Calculated properties

Formula & Space group & System & Method & Remark & n_defect for a 10% reduction in κL at room temperature [per cm³] & n_defect for a 50% reduction in κL at room temperature [per cm³] \\
\hline
wurtzite AlN & - & substitutional cerium impurity at the aluminum site, neutral defect, S = 1/2, directionally averaged & PBEsol (partly with r2SCAN force constants) + T-matrix and Boltzmann transport & the same calculation in r2SCAN missed its lab check; leaves out scattering by the defect's spin or reorientation; sensitive to a small gap between the defect's levels & 1.6e+18 & 3.7e+19 \\
zinc-blende ZnTe & - & substitutional fluorine impurity at the tellurium site, off-centre F configuration with q = +1, phonon–electron scattering omitted & PBEsol (partly with r2SCAN force constants) + T-matrix and Boltzmann transport & the same calculation in r2SCAN missed its lab check on dopants that give free carriers; the defect's scattering is probably a little low & 2.1e+18 & 3.2e+19 \\
wurtzite ZnO & P63mc & Pt on Zn's site, neutral, 2 unpaired electrons, Pt relaxed off the site, averaged over directions & HSE06 (partly with r2SCAN force constants) + T-matrix and Boltzmann transport & the same calculation in r2SCAN missed its lab check; leaves out scattering by the defect's spin or reorientation & 4.2e+18 & 7.1e+19 \\
rhombohedral ZnInGaO4 & R3m, #160 & substitutional iron impurity at the indium site, ordered structure, charge state +1, 4 unpaired electrons, phonon-carrier scattering neglected, directionally averaged & r2SCAN + T-matrix and Boltzmann transport & this method missed its lab check on dopants that give free carriers; the defect's scattering is probably a little low; leaves out scattering by the defect's spin or reorientation; the change in the bonds probably reaches beyond the atoms calculated; the real, disordered material conducts heat much less well & 4.9e+19 & 8.9e+20 \\
hexagonal GaN & - & phosphorus at an interstitial site, neutral defect, S = 1/2, directionally averaged & HSE06 (partly with r2SCAN force constants) + T-matrix and Boltzmann transport & the same calculation in r2SCAN missed its lab check; leaves out scattering by the defect's spin or reorientation; from a small supercell, whose images affect the defect strongly & 4.7e+18 & 6.7e+19 \\
zinc-blende InAs & - & substitutional manganese impurity at the indium site, q = -1, 5 unpaired spins, without phonon-carrier scattering & PBEsol (partly with r2SCAN force constants) + T-matrix and Boltzmann transport & the same calculation in r2SCAN missed its lab check on dopants that give free carriers; the defect's scattering is probably a little low; leaves out scattering by the defect's spin or reorientation; the change in the bonds probably reaches beyond the atoms calculated; the host's gap nearly or wholly closes in this functional & 2.3e+19 & 4e+20 \\
3C-SiC & F-43m, #216 & substitutional iodine impurity at the carbon site, charge state +1, free-carrier scattering neglected & PBEsol (partly with r2SCAN force constants) + T-matrix and Boltzmann transport & the same calculation in r2SCAN missed its lab check on dopants that give free carriers; the defect's scattering is probably a little low; may not be converged in the phonon mesh; from a small supercell, whose images affect the defect strongly & 2.2e+18 & 4e+19 \\
zinc-blende GaSb & F-43m & Y on Ga's site, neutral, Y relaxed off the site, like an interstitial beside a vacancy & PBEsol (partly with r2SCAN force constants) + T-matrix and Boltzmann transport & the same calculation in r2SCAN missed its lab check; from a small supercell, whose images affect the defect strongly; the host's gap nearly or wholly closes in this functional & 1.2e+18 & 2.6e+19 \\